| Crystal | Space group | Case | Method | Remark | Result |
|---|---|---|---|---|---|
| tetragonal La2Bi | No. 139 | under biaxial strain of +2.25% in the (001) plane, other dimensions fixed | MACE-MPA-0 (machine-learned potential) | - | energy relative to the unstrained cell 10.76 meV/atom; mean in-plane stress, positive in tension 2.077 GPa |
| tetradymite-type Sb2SeTe2 | - | ε_biax = -0.8% in the (0001) plane | PET-OMat-S+D3(BJ) (machine-learned potential) | - | energy relative to the unstrained cell 0.748 meV/atom; mean in-plane stress, positive in tension -0.525 GPa |
| RuNi2Si6 | P-3m1 | +2.4% biaxial strain in the (0001) plane | GGA-PBEsol | doubtful | energy relative to the unstrained cell 13.41 meV/atom |
| InNbS3 | - | sheet, -0.75% biaxial strain in its plane | DFT-LDA | - | energy relative to the unstrained cell 1.260 meV/atom; mean in-plane stress, positive in tension -0.869 N/m |